Sc2InN in Cmcm, neutral Sc vacancy (4-fold site), 32-atom cell, from the pure elements by r2SCAN meta-GGA -> formation energy 3.14 eV
monoclinic GaAlAsSb in Cm by DFT (PBEsol) -> bulk modulus 71 GPa